Simulation summary

Task: estimate the DFT (r2SCAN) result for Mg2Cd3S5 (R-3m) (+2% biaxial strain in the (10-10) plane) (remark: without LO-TO splitting).
Answer: highest Γ-point phonon frequency 358 cm⁻¹

Q: What does DFT-PBEsol give for orthorhombic VAl (Pmma, no. 51) (remark: without LO-TO splitting)?
A: The highest Γ-point phonon frequency is 373 cm⁻¹.

Task: estimate the DFT-PBEsol result for SrPb3S4 (R-3m) (-0.5% uniaxial strain along [1-100]) (remark: without LO-TO splitting).
Answer: highest Γ-point phonon frequency 246 cm⁻¹

Task: estimate the HSE12s result for trigonal SnSiC (P-3m1, no. 164) (remark: without LO-TO splitting).
Answer: highest Γ-point phonon frequency 899 cm⁻¹

Q: What does vdW-DF3-opt2 give for trigonal LaAuCdSb₂ (P3m1, no. 156) (remark: without LO-TO splitting)?
A: The highest Γ-point phonon frequency is 152 cm⁻¹.

Q: What does DFT (r2SCAN) give for Cs2PtF4Cl2 (I4/mmm) (remark: without LO-TO splitting)?
A: The highest Γ-point phonon frequency is 561 cm⁻¹.

Task: estimate the vdW-DF result for tetragonal Mg₃SnTe₄ (P4/mmm, no. 123) (remark: without LO-TO splitting).
Answer: highest Γ-point phonon frequency 207 cm⁻¹

Q: What does hybrid DFT (HSE06) give for orthorhombic SrLiIn₄Pd₂ (Immm, no. 71) (remark: without LO-TO splitting)?
A: The highest Γ-point phonon frequency is 450 cm⁻¹.

Task: estimate the PET-OMAD-S (machine-learned potential) result for tetragonal Li₅Cu₃ (P4/mmm, no. 123) (remark: without LO-TO splitting).
Answer: highest Γ-point phonon frequency 372 cm⁻¹

Q: What does PET-OMAD-S (machine-learned potential) give for MgSe (Pmmn) (remark: without LO-TO splitting)?
A: The highest Γ-point phonon frequency is 328 cm⁻¹.

Q: What does DFT (LDA) give for tetragonal InAl₂P₂N (I-4m2, no. 119) (remark: without LO-TO splitting)?
A: The highest Γ-point phonon frequency is 490 cm⁻¹.

Q: What does PET-OMat-S (machine-learned potential) give for In4GaPAs4 (R3m) (+4.5% biaxial strain in the (0001) plane, other dimensions held) (remark: without LO-TO splitting)?
A: The highest Γ-point phonon frequency is 302 cm⁻¹.

Q: What does DFT (r2SCAN) give for orthorhombic Al₅PAs₂Sb₂ (Imm2, no. 44) (remark: without LO-TO splitting)?
A: The highest Γ-point phonon frequency is 417 cm⁻¹.

Q: What does PET-MAD-S 1.6 (machine-learned potential) give for rhombohedral Cd₄HgTe₅ (R3m, no. 160) (remark: without LO-TO splitting)?
A: The highest Γ-point phonon frequency is 157 cm⁻¹.

Task: estimate the hybrid DFT (HSE06) result for orthorhombic Ti₄NiPd (Cmmm, no. 65) (remark: without LO-TO splitting).
Answer: highest Γ-point phonon frequency 335 cm⁻¹

Task: estimate the PET-OMat-S (machine-learned potential) result for monoclinic HfMoSn₂S₈ (C2/m, no. 12) ((010) plane strained biaxially by -0.75%) (remark: without LO-TO splitting).
Answer: highest Γ-point phonon frequency 326 cm⁻¹